Simulation summary

| formula | space group | system | theory | remark | result | experiment |
|---|---|---|---|---|---|---|
| Ba2O5Zr2 | P4/mmm | - | HSE06 hybrid DFT | doubtful: it includes the strain energy of another functional's geometry | formation energy -3.12 eV/atom | - |
| Au4Se5Si2Te | Cm | - | DFT (PBEsol) | - | formation energy -0.05 eV/atom | - |
| NaYSSe | R3m | - | DD-r²SCANH | - | calculated band gap 3.43 eV | - |
| HfRhIn5 | P4/mmm | at 0.5 GPa | r2SCAN meta-GGA | - | reflectance at 589 nm 53.70 %; refractive index at 589 nm 3.312; extinction coefficient at 589 nm 3.166; refractive index at 193 nm 0.993; extinction coefficient at 193 nm 2.452 | - |
| Ag2LiSb2Yb | P-3m1 | -1.5% biaxial strain in the (0001) plane | r²SCAN+SOC | doubtful: the average over energy may be far from the value at the Fermi level itself, and can even change the other way | density of states within about 0.2 eV of the Fermi level 1.840 states/eV per atom | - |
| Au3Mg4Sb | I4/mmm | - | r2SCAN meta-GGA | - | bulk modulus 74 GPa | - |
| pyrochlore indium germanate | - | +2.4% uniaxial strain along [110] | DFT (PBEsol) | - | energy relative to the unstrained cell 3.485 meV/atom; uniaxial stress, positive in tension 4.589 GPa | - |
| BaNiO8S2 | R-3 | - | HSE06 hybrid DFT | - | onset of strong absorption (10 per μm) 6.915 eV; reflectance at 589 nm 6.003 %; refractive index at 589 nm 1.649; extinction coefficient at 589 nm 0.000; refractive index at 193 nm 1.793; extinction coefficient at 193 nm 0.003 | - |
| BeNaAgSiSe4 | I-4 | I-4 order with 33% unlike pairs | DFT (PBEsol) | - | formation energy -0.48 eV/atom | - |
| CrMn5Mo4Ni2 | C2/m | - | r2SCAN meta-GGA | - | density 9.423 g/cm³; mean distance to the nearest neighbour 2.446 Å; lattice constant a 7.980 Å; lattice constant b 4.617 Å; lattice constant c 8.360 Å; β of the conventional cell 108.7 ° | - |
| RbAlSe2O8 | P-3m1 | at 16 GPa | B1WC | - | calculated smallest direct gap 5.340 eV | - |
| PtS3SeV | Pm | - | r²SCAN+rVV10 | - | mean distance from the V site to its 6 nearest neighbours 2.415 Å | - |
| AgMnSe4SnZn | C2 | spins parallel | HISS | - | magnetic moment 0.51 μB/atom | - |
| FeMn2Ni3 | P4/mmm | - | DFT-LDA | - | density of states within about 0.2 eV of the Fermi level 1.459 states/eV per atom; spin polarisation near the Fermi level -4.03 %; largest spin moment on one atom 2.083 μB | - |
| C18H10Cl2O2S2 | P-1 | - | rVV10 | - | hole mass (harmonic mean over directions) 5.608 m_e | - |
| C4H8N2O2Se | P-1 | at 1.5 GPa | r²SCAN+D3(BJ) | - | calculated smallest direct gap 2.548 eV | - |
| FeCuC5N6O | I4mm | +1.6% biaxial strain in the (110) plane | r2SCAN meta-GGA | - | lattice constant a 7.126 Å; lattice constant c 11.07 Å; density 1.652 g/cm³; mean distance to the nearest neighbour 1.249 Å; shortest distance from Fe to its first shell of neighbours 1.651 Å; longest distance from Fe to its first shell of neighbours 1.651 Å | - |
| InTe4Ti2 | P2/m | - | r²SCAN+SOC | doubtful: it includes the strain energy of another functional's geometry | formation energy -0.68 eV/atom | - |
| ZnSe (zinc selenide) | P42/mnm | - | HSE06 hybrid DFT | - | calculated smallest direct gap 2.561 eV | ZnSe (F-43m): band gap 2.7 eV (bulk) |
| GeSi3Te4Ti2Zr2 | Cc | - | PET-MAD-S 1.6 (machine-learned potential) | doubtful: it relaxed to a cell whose proportions differ from the given one's by over 8% | shear modulus (Hill average) 30.61 GPa; Young's modulus (Hill average) 72.61 GPa; highest zone-centre vibration of the computed cell 345.3 cm⁻¹; energy relative to the Fmm2 order 4.200 meV/atom; Poisson's ratio (Hill average) 0.186; longitudinal speed of sound in a polycrystal 3.656 km/s | - |
| SrSnO3 | Imma | at 10 GPa | HSE06 hybrid DFT | - | longest distance from O to its first shell of neighbours 2.021 Å; change in volume -5.274 % | - |
| Ge5Ni2Pt3Ti5 | C2 | at 15 GPa | HSE06 hybrid DFT | - | calculated smallest direct gap 1.319 eV | - |
| AgAu3CuSn3 | P3m1 | -3% biaxial strain in the (10-10) plane | r2SCAN meta-GGA | - | volume 21.0 Å³/atom | - |
| AgF5Mg2 | Cmcm | - | DFT (PBEsol) | - | static dielectric constant 6.4 | - |